According to BEEF-vdW, YRh2Zn4 [P42/mnm] has a calculated band gap of 0.00 eV.

According to vdW-DF2, a (101)-oriented surface of La5PtZn4 [P4/mmm] (14.5 Å thin film) has a calculated band gap of 0.00 eV.

According to HSE12s, a (11-20)-oriented surface of HfN2Sc [R-3m] (4.8 Å thin film) has a calculated band gap of 0.00 eV.

At the HSE level, a (100)-oriented surface of PSe3Sn4 [I4/mmm] (8.7 Å thin film) shows a calculated band gap of 0.00 eV.